- KAg$_2$TaSe$_4$ [Ama2, #40]: r2SCAN+SOC spin splitting of the valence band 5 meV, VB spin-splitting coefficient α 0.15 eV Å, magnitude of the conduction-band spin splitting 17 meV
- C$_{18}$H$_{18}$Cl$_2$O [P-1, #2]: r2SCAN+SOC spin splitting of the valence band 0.00 meV, VB spin-splitting coefficient α 0.00 eV Å, magnitude of the conduction-band spin splitting 0.00 meV, spin-splitting coefficient α$_{CB}$ 0.00 eV Å
- Ra$_2$CePtO$_6$ [Fm-3m, #225]: r2SCAN+SOC spin splitting of the valence band 0.00 meV, VB spin-splitting coefficient α 0.00 eV Å, magnitude of the conduction-band spin splitting 0.00 meV, spin-splitting coefficient α$_{CB}$ 0.00 eV Å
- GeAs4Se8 [F-43m]: r2SCAN+SOC spin splitting of the valence band 2 meV, VB spin-splitting coefficient α 0.07 eV Å, magnitude of the conduction-band spin splitting 0.00 meV
- BaSn(OH)6 [P21/c]: r2SCAN+SOC spin splitting of the valence band 0.00 meV, VB spin-splitting coefficient α 0.00 eV Å, magnitude of the conduction-band spin splitting 0.00 meV, spin-splitting coefficient α$_{CB}$ 0.00 eV Å
- BaLu2S4 [Pnma]: r2SCAN+SOC spin splitting of the valence band 0.00 meV, VB spin-splitting coefficient α 0.00 eV Å, magnitude of the conduction-band spin splitting 0.00 meV, spin-splitting coefficient α$_{CB}$ 0.00 eV Å
- Hg$_2$SnBr$_6$ [P-1, #2]: r2SCAN+SOC spin splitting of the valence band 0.00 meV, VB spin-splitting coefficient α 0.00 eV Å, magnitude of the conduction-band spin splitting 0.00 meV, spin-splitting coefficient α$_{CB}$ 0.00 eV Å
- C$_4$H$_{10}$N$_2$ [P2$_1$/c, #14]: r2SCAN+SOC spin splitting of the valence band 0.00 meV, VB spin-splitting coefficient α 0.00 eV Å, magnitude of the conduction-band spin splitting 0.00 meV, spin-splitting coefficient α$_{CB}$ 0.00 eV Å
- Rh$_2$S$_3$ (rhodium(III) sulfide) [R-3, #148]: r2SCAN+SOC spin splitting of the valence band 0.00 meV, VB spin-splitting coefficient α 0.00 eV Å, magnitude of the conduction-band spin splitting 0.00 meV, spin-splitting coefficient α$_{CB}$ 0.00 eV Å
- RbCdScCl$_6$ [P-31c, #163]: r2SCAN+SOC spin splitting of the valence band 0.00 meV, VB spin-splitting coefficient α 0.00 eV Å, magnitude of the conduction-band spin splitting 0.00 meV, spin-splitting coefficient α$_{CB}$ 0.00 eV Å
- Na$_2$C$_2$ (sodium carbide) [Immm, #71]: r2SCAN+SOC spin splitting of the valence band 0.00 meV, VB spin-splitting coefficient α 0.00 eV Å, magnitude of the conduction-band spin splitting 0.00 meV, spin-splitting coefficient α$_{CB}$ 0.00 eV Å
- C2H6N6O2 [Cc]: r2SCAN+SOC spin splitting of the valence band 0.00 meV, magnitude of the conduction-band spin splitting 0.00 meV
- Mg$_3$MoH$_6$ [R-3, #148]: r2SCAN+SOC spin splitting of the valence band 0.00 meV, VB spin-splitting coefficient α 0.00 eV Å, magnitude of the conduction-band spin splitting 0.00 meV, spin-splitting coefficient α$_{CB}$ 0.00 eV Å
- Cu$_{10}$Zn$_2$Sb$_4$S$_{13}$ [I-42m, #121]: r2SCAN+SOC spin splitting of the valence band 0.00 meV, magnitude of the conduction-band spin splitting 2 meV
- C$_7$H$_4$Ag$_3$O$_5$P [P2$_1$/c, #14]: r2SCAN+SOC spin splitting of the valence band 0.00 meV, VB spin-splitting coefficient α 0.00 eV Å, magnitude of the conduction-band spin splitting 0.00 meV, spin-splitting coefficient α$_{CB}$ 0.00 eV Å
- Ca$_2$Pd$_3$O$_8$ [C2/m, #12]: r2SCAN+SOC spin splitting of the valence band 0.00 meV, VB spin-splitting coefficient α 0.00 eV Å, magnitude of the conduction-band spin splitting 0.00 meV, spin-splitting coefficient α$_{CB}$ 0.00 eV Å
- Sr2Ca3As4 [P21/c]: r2SCAN+SOC spin splitting of the valence band 0.00 meV, VB spin-splitting coefficient α 0.00 eV Å, magnitude of the conduction-band spin splitting 0.00 meV, spin-splitting coefficient α$_{CB}$ 0.00 eV Å
- Cs$_2$MgCdAs$_2$ [P-4m2, #115]: r2SCAN+SOC spin splitting of the valence band 0.00 meV, magnitude of the conduction-band spin splitting 0.00 meV
- SrBON [P2$_1$/c, #14]: r2SCAN+SOC spin splitting of the valence band 0.00 meV, VB spin-splitting coefficient α 0.00 eV Å, magnitude of the conduction-band spin splitting 0.00 meV, spin-splitting coefficient α$_{CB}$ 0.00 eV Å
- C$_{17}$H$_{19}$NO$_2$S [Cc, #9]: r2SCAN+SOC spin splitting of the valence band 0.00 meV, magnitude of the conduction-band spin splitting 0.00 meV
- GaNb$_3$(PO$_4$)$_6$ [R3, #146]: r2SCAN+SOC spin splitting of the valence band 8 meV, VB spin-splitting coefficient α 0.12 eV Å, magnitude of the conduction-band spin splitting 0.00 meV, spin-splitting coefficient α$_{CB}$ 0.05 eV Å
- Cs$_3$BiPa$_2$O$_9$ [P-3m1, #164]: r2SCAN+SOC spin splitting of the valence band 0.00 meV, VB spin-splitting coefficient α 0.00 eV Å, magnitude of the conduction-band spin splitting 0.00 meV, spin-splitting coefficient α$_{CB}$ 0.00 eV Å
- LaCuTeS [P2$_1$/c, #14]: r2SCAN+SOC spin splitting of the valence band 0.00 meV, VB spin-splitting coefficient α 0.00 eV Å, magnitude of the conduction-band spin splitting 0.00 meV, spin-splitting coefficient α$_{CB}$ 0.00 eV Å
- Tl$_2$Cd(CO$_3$)$_2$ [R-3m, #166]: r2SCAN+SOC spin splitting of the valence band 0.00 meV, VB spin-splitting coefficient α 0.00 eV Å, magnitude of the conduction-band spin splitting 0.00 meV, spin-splitting coefficient α$_{CB}$ 0.00 eV Å
- AgPtAuF$_6$ [P-31c, #163]: r2SCAN+SOC spin splitting of the valence band 0.00 meV, VB spin-splitting coefficient α 0.00 eV Å, magnitude of the conduction-band spin splitting 0.00 meV, spin-splitting coefficient α$_{CB}$ 0.00 eV Å
- C$_{10}$H$_{10}$O$_6$ [C2/c, #15]: r2SCAN+SOC spin splitting of the valence band 0.00 meV, VB spin-splitting coefficient α 0.00 eV Å, magnitude of the conduction-band spin splitting 0.00 meV, spin-splitting coefficient α$_{CB}$ 0.00 eV Å
- KPa(AsO$_4$)$_2$ [P-3m1, #164]: r2SCAN+SOC spin splitting of the valence band 0.00 meV, VB spin-splitting coefficient α 0.00 eV Å, magnitude of the conduction-band spin splitting 0.00 meV, spin-splitting coefficient α$_{CB}$ 0.00 eV Å
- Rb$_2$NiPd$_2$S$_4$ [Fmmm, #69]: r2SCAN+SOC spin splitting of the valence band 0.00 meV, VB spin-splitting coefficient α 0.00 eV Å, magnitude of the conduction-band spin splitting 0.00 meV, spin-splitting coefficient α$_{CB}$ 0.00 eV Å
- InCSO$_3$F$_3$ [P-1, #2]: r2SCAN+SOC spin splitting of the valence band 0.00 meV, VB spin-splitting coefficient α 0.00 eV Å, magnitude of the conduction-band spin splitting 0.00 meV, spin-splitting coefficient α$_{CB}$ 0.00 eV Å
- NaAlSe2 [I4/mcm]: r2SCAN+SOC spin splitting of the valence band 0.00 meV, VB spin-splitting coefficient α 0.00 eV Å, magnitude of the conduction-band spin splitting 0.00 meV, spin-splitting coefficient α$_{CB}$ 0.00 eV Å
- GeAsTe$_3$ [P-31m, #162]: r2SCAN+SOC spin splitting of the valence band 0.00 meV, VB spin-splitting coefficient α 0.00 eV Å, magnitude of the conduction-band spin splitting 0.00 meV, spin-splitting coefficient α$_{CB}$ 0.00 eV Å
- RbInCl2F2 [P4/mmm]: r2SCAN+SOC spin splitting of the valence band 0.00 meV, VB spin-splitting coefficient α 0.00 eV Å, magnitude of the conduction-band spin splitting 0.00 meV, spin-splitting coefficient α$_{CB}$ 0.00 eV Å